First-principles data

C4H9NO3 (P212121) by r2SCAN + SOC → r2SCAN gap with the coupling 5.66 eV
monoclinic AuCu6Si2 (No. 12) by DFT (r2SCAN) → resistivity times mean free path along worst axis 15.2 ×10⁻¹⁶ Ω m²
trigonal PtSrAsO6 (No. 149) by DFT (r2SCAN) → plasma frequency 0.58 eV, rms Fermi velocity 0.76 ×10⁵ m/s, resistivity times mean free path 117 ×10⁻¹⁶ Ω m², lowest plasma frequency 0.41 eV, highest plasma frequency 0.64 eV, resistivity times mean free path along best axis 98.2 ×10⁻¹⁶ Ω m²
orthorhombic Mg14CaSi (No. 38) by DFT (r2SCAN) → electrons per atom (filled shells, Si 3p) 4.1, band centre from the Fermi level (filled shells, Si 3p) -2.42 eV